Simulation summary

gaseous RuO3, name: ruthenium trioxide
functional: G0W0@ωB97X-D3(BJ)//ωB97X-D3(BJ)
remark: not checked against measurements
binding energy of occupied level 1 (counted from the highest, with levels of like energy grouped): 10.7 eV
binding energy of occupied level 2 (counted from the highest, with levels of like energy grouped): 12.9 eV
binding energy of occupied level 3 (counted from the highest, with levels of like energy grouped): 13.1 eV
binding energy of occupied level 4 (counted from the highest, with levels of like energy grouped): 13.2 eV
binding energy of occupied level 5 (counted from the highest, with levels of like energy grouped): 15.8 eV
binding energy of occupied level 6 (counted from the highest, with levels of like energy grouped): 15.8 eV